Computed values

## orthorhombic PtGeS (space group Pca2_1, no. 29)
DFT (r2SCAN) results
formation energy: -0.7 eV/atom

## orthorhombic Cd4BeTe5 (space group Imm2, no. 44)
DFT (r2SCAN) results
formation energy: -0.5 eV/atom

## trigonal SrMgZn2Ge2 (space group P-3m1, no. 164)
MS0 results
remark: doubtful: it includes the strain energy of another functional's geometry
formation energy: -0.3 eV/atom

## tetragonal W3Cr5 (space group P4/mmm, no. 123)
hybrid DFT (HSE06) results
formation energy: 0.7 eV/atom